{"formula": "Yb-substituted wurtzite AlN (16.7% cation-site substitution)", "case": "stress-free, one quasi-random Al40Yb8N48 cell", "xc": "HSE06", "remark": "not checked against measurements", "a-axis length [Å]": 3.217, "c lattice parameter [Å]": 5.051}
{"formula": "gaseous AlCl(OH2)", "case": "name: aquachloroaluminium", "xc": "B2GP-PLYP-D3(BJ)//ωB97X-D3(BJ)", "remark": "not checked against measurements", "first vertical ionization energy [eV]": 8.30, "adiabatic ionisation potential (AIP) [eV]": 7.49, "adiabatic electron affinity (optimised anion fragmented but still loosely held together) [eV]": 0.19, "VDE (anion optimizes to a loose complex of fragments) [eV]": 0.63}
{"formula": "alpha-quartz SiO2", "sg": "P3221", "case": "aluminum-for-silicon substitution (Al_Si), net spin 2 μB at charge +1 and 1 μB at charge 0", "xc": "r2SCAN", "remark": "one charge would lose its carrier to a band; depends on the cell's size; this method missed its lab check", "ε(+1/0) − E_v [eV]": -0.20, "E_c − ε(+1/0) [eV]": 6.80}
{"formula": "(0001)-oriented α-Al2O3 with its surface hydroxylated to 15.3 bridging OH per nm²", "case": "C atom (bonded to 3 H and Ga; one of 3 alike) of intact adsorbed GaMe3, coverage 0.73 per nm²", "xc": "HSE06 ΔSCF on r²SCAN+rVV10 geometries", "remark": "its lab check passed, but had no case like this", "C 1s core-level binding energy (CLBE, from the surface's pre-adsorption vacuum level, aligned to one measured peak) [eV]": 288.00}
{"formula": "HCHO adsorbate on a hydroxylated monoclinic ZrO2(-111) surface with a bridging OH coverage of 4.5 per nm²", "case": "coverage 0.75 per nm², intact", "xc": "r²SCAN+rVV10", "remark": "a bond of the surface opens", "shortest O_ads–Zr_surf bond distance [Å]": 2.08, "shortest C_ads–O_surf bond distance [Å]": 1.48, "maximum change in C–O bond length upon adsorption [Å]": 0.154, "maximum change in C–H bond length upon adsorption [Å]": -0.015}
{"formula": "SiFI(ads) → SiI(ads) + F(ads) on Si-terminated NbSi2(10-12)", "xc": "rev-vdW-DF2", "remark": "not checked against measurements; a pose with a barely broken bond is lower", "ΔE_r (each adsorbed species calculated separately) [eV]": -0.40}
{"formula": "WCl5 + HI → WCl4I + HCl (gas-phase protonolysis)", "xc": "PBE0-D3(BJ)//ωB97X-D3(BJ)", "remark": "the same calculation in ωB97M-V missed its lab check on activation energies; strong spin-orbit coupling is left out", "ΔH‡(298 K) relative to separated reactants on the doublet surface [kJ mol⁻¹]": 1.6}
{"formula": "CCCCC* → CCCC* + C* on Si-terminated TaSi2(10-12)", "xc": "rev-vdW-DF2", "remark": "this method missed its lab check; the surface itself rearranges", "transition-state energy relative to the adsorbed reactant [eV]": 1.27}